Computed values

r2SCAN+rVV10 gives a surface Cu atom (bonded to 9 Cu, and to N of the adsorbate; 0.1 Å above the adsorbate-free surface's top heavy atom) beside intact adsorbed aniline on Cu(111) (clean surface) (at a coverage of 1.14/nm²) a Cu-Cu bond length (min) of 2.51 Å, a longest Cu–Cu bond length of 2.58 Å and an interatomic distance of the Cu-N bond (substrate to adsorbate) of 2.21 Å.